1. clean (2 × 1) Si(001) surface, band of the rock of BH2 bonded to Si and Sn (one mode per cell) at the reacting site after the step BH3(g) → BH2* + H* (at the two atoms of one dimer (bare Si and bare Sn)), in-plane cell area of 2.4 nm²: DFT-PBEsol (remark: not checked against measurements; the product may have lower forms; rough, from few k-points) infrared intensity (per cell, summed over both in-plane directions) 28 km/mol
2. wurtzite GaN co-doped with Ca (8.33% of cation sites) and Nb (4.17% of cation sites), cell and ions relaxed to zero stress, one Ga42Ca4Nb2N48 SQS cell, single ferroelectric domain: r²SCAN+rVV10 (remark: not checked against measurements) elastic constant C11 307 GPa, elastic constant C12 130 GPa, elastic constant C13 110 GPa, elastic constant C33 311 GPa, elastic constant C44 81 GPa
3. protolytic elimination of HCl from ReCl5 + HCOOH to form Re(HCOO)Cl4 in the gas phase: ωB97X-D3(BJ) reaction entropy at 298 K and 1 bar -25.8 J/(mol K), zero-point contribution to the reaction enthalpy -10.0 kJ/mol
4. reaction in water in which H2O2 oxidizes the Si–H bond of Si(SiH3)3–H (a molecular model of silicon), microsolvated by 2 additional H2O, c(etchant) = 1 mol/L, oxidation in multiple steps: DLPNO-CCSD(T)/CBS//B3LYP-D4 plus ωB97M-V/SMD solvation (remark: this method missed its lab check; the change with temperature is unreliable) log10 of the Eyring rate per bond in s⁻¹ (80 °C, 1 mol/L of etchant) -9.7
5. fluorinated monoclinic HfO2(001) with 7.6 × 10¹⁴ bridging F atoms/cm², N atom (bonded to 2 H and N, and to Hf of the surface; donating an H bond to F; one of 2 alike) of intact adsorbed N2H4, adsorbed at an areal density of 0.95/nm²: HSE06 ΔSCF on r²SCAN+rVV10 geometries (remark: not checked against measurements; one of several forms of this termination; the surface is metastable, as it has a lower form) core-level N 1s binding-energy shift (relative to N bonded to 2 H and N in gaseous N2H4) 1.22 eV
6. reaction of adsorbed RhF6 with adsorbed Al to give adsorbed RhF5 and adsorbed AlF on Rh(111) pre-covered with 11.9 Al atoms per nm², in-plane cell area 1.01 nm²: harmonic transition-state theory on r²SCAN+rVV10//rev-vdW-DF2 (remark: the same calculation in rev-vdW-DF2 missed its lab check on clean surfaces' barriers; it may split as it lands; the surface itself rearranges; the layer rearranges into a higher form than its reference, and a lower one may exist; the search may have missed a lower arrangement of the layer; the saddle is mainly another motion than the bond's breaking; the slab's lower magnetic state isn't used; may be too fast, as any rise to the separated fragments isn't counted; further bonds break past the saddle) log10 of the forward rate constant in s⁻¹ (200 °C, per site at unit coverages) 6.8, log10 of the forward rate constant in s⁻¹ (300 °C, per site at unit coverages) 7.8, log10 of the forward rate constant in s⁻¹ (400 °C, per site at unit coverages) 8.5
7. N2H4* + I* → NH2NH* + HI* on HfN(100) (Hf/N termination): optB88-vdW//rev-vdW-DF2 (remark: the same calculation in rev-vdW-DF2 missed its lab check; freeing the products takes more than this barrier; a lower minimum lies just before the saddle; probably too high; no saddle, and the path may rise further; a reactant or product has no intact minimum) energy of the proposed path's top above the separately adsorbed reactants 1.65 eV
8. monoclinic Hf0.25Zr0.75O2, space group P21/c, doped with aluminum (6.25% of cation sites) and containing 1.56% compensating oxygen vacancies, fully relaxed, single Zr23Hf7Al2O63 SQS: DFT-PBEsol (remark: not checked against measurements) mean optical permittivity 5.09
9. NiAl3 (space group Pnma), cementite-type structure, axes c < a < b, in tension along [010], other stresses relaxed: DFT (r2SCAN) lowest phonon frequency (of the zone-centre optical modes, negative if imaginary, at 7.5% tensile strain) 3.32 THz, lowest phonon frequency (of the zone-centre optical modes, negative if imaginary, at 10% tensile strain) 3.10 THz
10. isolated Cs atom on suspended single-layer h-BN containing a hexavacancy (one hexagonal ring removed): RPBE on r²SCAN+rVV10 geometries (remark: not checked against measurements; leaving the opening costs more) barrier to pass through the sheet from where it lands 0.41 eV
11. reaction Al(CH3)3* → Al(CH3)2* + CH3* on Al-terminated θ-CuAl2(001) precovered with 1.1 iPr-amd per nm², 1.83 nm² cell, iPr-amd: N,N'-diisopropylacetamidinate: optB88-vdW//rev-vdW-DF2 (remark: the same calculation in rev-vdW-DF2 missed its lab check on clean surfaces' barriers) activation barrier from the adsorbed reactant 0.38 eV, reverse activation barrier from the separately adsorbed products 0.48 eV, energy of the transition state relative to the gas-phase reactant -0.72 eV
12. amorphous In-Ga-Zn oxide (In:Ga:Zn = 3:1:1), In atom (bonded to 4 O; to 5 O without the defect; 3.07 Å from the defect) at an O vacancy (charge +2; the missing O was bonded to 4 In; nearest metals In at 2.2 Å, In at 2.5 Å, In at 2.6 Å, In at 2.7 Å and In at 3.1 Å): DFT (r2SCAN) (remark: such values missed their lab check, which had only other elements; a learned potential made the glass) quadrupole coupling C_Q of ¹¹⁵In -89 MHz, field-gradient asymmetry η 0.76
13. amorphous InGaZnO4 of low density (5.24 g/cm³), O atom (of a hydroxyl; neighbours In at 2.02 Å (which has 4 O), In at 2.12 Å (5 O); H at 0.996 Å; 1.0 Å from the defect) at interstitial H (charge +1; as a hydroxyl; nearest metals Zn at 2.4 Å, In at 2.5 Å, In at 2.7 Å, In at 2.7 Å and Zn at 3.6 Å), 1 eV broadening, energy scale calibrated to ZnO's measured peak: LAK with a full core hole on r²SCAN geometries (remark: such values missed their lab check; a learned potential made the glass) onset of the O K-edge absorption (where the cross-section reaches 0.25 Mb) 532.71 eV, centroid of the O K-edge absorption (over 528 to 548 eV) 539.62 eV, peak energy of the O K-edge absorption (1st of 2 peaks) 534.0 eV, peak energy of the O K-edge absorption (2nd of 2 peaks) 539.3 eV
14. clean (010)-oriented β-Ga2O3 slab, reaction Ga* + 3 HCl(g) + 2 PEt3(g) → Ga vacancy holding 3 H + GaCl3(PEt3)2(g) at a top Ga atom (originally bonded to 3 O), surface area of 1.37 nm² per cell: HSE06-D3(BJ)//r²SCAN+rVV10 (remark: not checked against measurements; the surface is metastable, as it has a lower form) overall reaction energy per atom removed -6.46 eV
15. initially bare Si0.5Ge0.5(100), with buckled dimers (p(2×2)), after adsorbing 4.9 H per nm², reaction H(g) → H(surface), 1.23 nm² cell: HSE06//r²SCAN+rVV10 (remark: r2SCAN+rVV10 missed its lab check on metals; one random arrangement of the alloy) mean reaction energy (from zero up to this coverage) -3.10 eV
16. reaction Al(iPr-amd)(CH3)* → Al(iPr-amd)* + CH3* on Al-terminated Ni2Al3(10-11), iPr-amd: N,N'-diisopropylacetamidinate: RPBE//rev-vdW-DF2 (remark: a much lower path may exist; the top lies below the separated reactants or products) activation barrier from the adsorbed reactant 0.28 eV
17. adsorbed Cu_2 cluster on the clean (001) surface of C54-type TiSi2, most stable structure found, including reactions with the surface: RPBE (remark: the same calculation in r2SCAN+rVV10 missed its lab check; it reacts with the surface, and a lower structure may well be missing; the thin slab distorts; the surface is metastable, as it has a lower form) energy per atom relative to the bulk metal -0.36 eV, binding energy per atom against free atoms (positive if bound) 3.40 eV
18. cubic Ni3Si (trinickel silicide) (space group Pm-3m), bound Br–vacancy pair, with the vacancy on the Ni site,: RPBE on rescaled r²SCAN geometries (remark: not checked against measurements; the small cell strains the interstitial, raising its energy) log10 of the vacancies per host atom needed to trap half of the Br (100 °C) -53.0, log10 of the vacancies per host atom needed to trap half of the Br (400 °C) -29.3, log10 of the vacancies per host atom needed to trap half of the Br (800 °C) -18.3
19. α-Al2O3 (space group R-3c), C on Al's site next to Zn on Al's site, charge +1, spin 1/2, about C1 symmetry, nucleus: O with 4 Al at 1.84 to 1.98 Å, 2.63 Å from the atom with the most spin: DD-PBE0 on HSE06 geometries isotropic ¹⁷O hyperfine coupling a -2.53 MHz, axial ¹⁷O hyperfine coupling b (A∥ = a + 2b) -3.67 MHz, quadrupole coupling eQVzz/h of ¹⁷O 2.27 MHz, net spin on the atom (in its Voronoi cell) 0.017 electrons
20. nitrided 4H-SiC(11-20)/SiO2 stack, N atom (bonded to 1 C at 1.56 Å and 2 Si at 1.77 to 1.80 Å; bonded to the added C; 1.1 Å into the 4H-SiC from the interface) at C on Si's site (charge 0; 2.3 Å into the 4H-SiC from the interface) in a stack: r²SCAN ΔSCF on HSE06 geometries (remark: atoms' shifts narrowly missed their lab check; one small model of the interface) core-level N 1s binding energy (from the valence band maximum of 4H-SiC, calibrated to one measured line) 396.86 eV
21. monoclinic HfO2, space group P21/c, doped with yttrium (6.25% of cation sites) and containing 1.56% compensating oxygen vacancies, Hf30Y2O63 SQS supercell, one configuration, matched to the polar phase's (001) plane at 0% biaxial strain, own lowest-energy orientation: r²SCAN+rVV10 (remark: not checked against measurements) energy relative to the polar Pca21 film -27.4 meV per formula unit
22. single Ti adatom at an A step (with a square microfacet) of Cu(111): DFT-PBEsol (remark: the adatom is metastable, as it's lower once it enters or rearranges the surface) energy at the step's foot relative to the terrace -0.949 eV
23. a-SiO2 (4.1 OH/nm²), reaction O-H* + O-BH2* → (O)2BH* + H2 (later ligand exchange; following O-H* + BH3 → O-BH2* + H2; the grafted B is bonded to one O and one OH of the surface), in-plane supercell area of 1.45 nm²: r²SCAN+rVV10 (remark: one patch of a glass that a learned potential made) H-H distance at the transition state (a bond that the reaction forms) 1.08 Å, O-H distance at the transition state (a bond that the reaction breaks) 1.20 Å, B-H distance at the transition state (a bond that the reaction breaks) 1.34 Å, lower bound on the transition state's imaginary frequency 1345 cm-1
24. near-interface O_i at the GaN(0001)/Al2O3 interface, depth 3.8 Å in a-Al2O3 from interface 1 (Ga-face GaN (0001) against Al2O3), coordinated by 2 Al and 1 O at q = 0, by 3 Al at q = -2: TASK (remark: one site in one model; the same calculation in HSE06 missed its lab check) transition level above valence band of GaN (0/-2) 0.34 eV
25. cubic MgSe4Zn3 (space group P-43m), Rh atom occupying a Mg lattice site, chemically ordered alloy: r²SCAN with HSE06 band edges zero phonon line (electron capture at charge +1) 1.98 eV, relaxation energy (electron capture at charge +1) 0.31 eV, mean phonon energy (electron capture at charge +1) 20 meV, lower bound on the Huang Rhys factor (electron capture at charge +1) 16.0, classical barrier to nonradiative capture (electron capture at charge +1) 2.20 eV, emission width at 300 K (electron capture at charge +1) 0.31 eV
26. zinc-blende ZnS (space group F-43m), migration of the Sn_Zn–v_Zn pair, path: the lowest for long-range travel, charge 0: DFT (r2SCAN) (remark: not checked against measurements) migration barrier 1.34 eV
27. monoclinic ZrO2 (space group P21/c), C on O's site next to Sc on Zr's site, charge +1, spin 1, on the O site with 3 Zr at a mean 2.09 Å, about C1 symmetry, nucleus: O with 1 Sc at 2.19 Å and 3 Zr at 2.19 to 2.24 Å, 2.68 Å from the atom with the most spin: hybrid DFT (HSE06) isotropic ¹⁷O hyperfine coupling a -8.09 MHz, axial ¹⁷O hyperfine coupling b (A∥ = a + 2b) -2.44 MHz, quadrupole coupling eQVzz/h of ¹⁷O -0.67 MHz, field-gradient asymmetry η 0.89, net spin on the atom (in its Voronoi cell) 0.040 electrons, net s spin on the atom (in its PAW sphere) 0.002 electrons
28. adsorbate-free Co(0001) surface, ordered monolayer of the thiol C18H38S (R-SH → RS* + ½ H2, R = octadecyl), 2-molecule cell, 5.44 molecules/nm²: optB88-vdW on rev-vdW-DF2 geometries (remark: not checked against measurements; noisy by about 0.05 eV) work function of the uncoated surface 5.24 eV
29. interstitial Si near the interface of Si4O5N2 on Si(001), 1.6 Å into the Si from interface 1, bonded to 5 Si at charge +2, bonded to 4 Si at charge -1: HISS (remark: one site in one model; the defect moves or rebonds away from this site; the same calculation in HSE06 missed its lab check) effective correlation energy U (charge 0) 1.11 eV
30. cubic Al8As7Sb (space group F-43m), S atom occupying a Sb lattice site, chemically ordered alloy: hybrid DFT (HSE06) distance from the S atom to its nearest neighbour, Al (charge +1) 2.46 Å, displacement of the S atom from the lattice site (charge +1) 0.00 Å
31. polar o-HfO2 with 12.5% of the cations replaced by Ce, (111) thin film, in-plane biaxial strain -2%, one Hf28Ce4O64 quasirandom supercell, homogeneous ferroelectric switching along the Pbcm path in which O²⁻ penetrates the cation planes: r²SCAN+rVV10 mean travel of the anions relative to the cations 0.710 Å, effective charge of an anion over its travel -2.05 e
32. a-InGaO (In:Ga = 1:1), Ga atom (bonded to 5 O at 1.85 to 2.06 Å), quenched sample no. 8, free of defects: LAK on r²SCAN geometries (remark: such values missed their lab check; a learned potential made the glass) quadrupole coupling C_Q of ⁷¹Ga 10.2 MHz